Calculated properties

With PBEsol on HSE06 geometries, we obtain for an oxygen vacancy in rutile (TiO2) (charge +1, spin 1/2, about Cs symmetry, nucleus: Ti with 6 O at 1.91 to 1.99 Å, 3.51 Å from the atom with the most spin) (remark: hardly checked against measurements for such a metal; the defect's images may have set the spin's place; much of the isotropic part may be the PAW potential's error; its structure isn't quite that of the measured centre; the orbital term is left out, and may be large) an isotropic hyperfine parameter a for ⁴⁷Ti of -1.86 MHz.